DFT results

r2SCAN+rVV10 gives Ge2SeS [Pmc21] a cell volume per atom of 22 A^3/atom.